dissociation of adsorbed HCOOH into adsorbed COOH and H on Rh(100) | harmonic transition-state theory on rev-vdW-DF2 (remark: this method missed its lab check on barriers) | log₁₀ of the forward rate constant k_f (s⁻¹) at 200 °C: 10.2 | log₁₀ of the forward rate constant k_f (s⁻¹) at 300 °C: 10.4 | log₁₀ of the forward rate constant k_f (s⁻¹) at 400 °C: 10.5 | log10 of the reverse rate constant in s⁻¹ at 300 °C, per site at unit coverages: 3.7 | log10 of the reaction probability per incident gas molecule at 300 °C: -0.1